Compound & System & Theory & Remark & Reaction barrier referenced to the separately adsorbed reactants [eV] \\
\hline
reaction CH$_{2}$C(O)CCHC* + O* → CHC(O)CCHC* + OH* on the Ir(100) surface & - & rev-vdW-DF2 & this method missed its lab check; a lower path, on which other bonds change too, may exist & 1.12 \\
the reaction Rh(MeCp)(chd)* + O* → Rh(chd)* + cyclo[C(CH3)(O)CHCHCHCH]* on Rh(100) & chd: 1,3-cyclohexadiene & optB88-vdW//rev-vdW-DF2 & the same calculation in rev-vdW-DF2 missed its lab check; an adsorbed state has a lower form, perhaps behind a barrier; the path may rise further; only an estimate, as no saddle converged & 0.37 \\
reaction Mo(PhMe)2* + O* → Mo(PhMe)* + cyclo[C(CH3)(O)CHCHCHCHCH]* on Mo(110) precovered with 9.1 O per nm² & surface cell area 1.75 nm² & rev-vdW-DF2 & this method missed its lab check on clean surfaces' barriers; includes a transfer of charge that depends on the cell, and is probably overstated; the path may rise further; only an estimate, as no saddle converged & 2.35 \\
step from cyclo[C(CH(CH$_{2}$)(CH$_{3}$))CHCHC(CH$_{3}$)CHCH]* and O* (initial state) to cyclo[C(C(CH$_{2}$)(CH$_{3}$))CHCHC(CH$_{3}$)CHCH]* and OH* (final state) on the Ru(10$\bar{1}$5) facet & - & optB88-vdW//rev-vdW-DF2 & the same calculation in rev-vdW-DF2 missed its lab check; a lower path, on which other bonds change too, may exist & 1.78 \\